At the GGA-PBE level, the (010) surface plane of monoclinic Na2LiRh3O6 (sodium lithium rhodium oxide) (space group C2/m) (d_slab = 9.4 Å) shows a work function φ of 3.6 eV.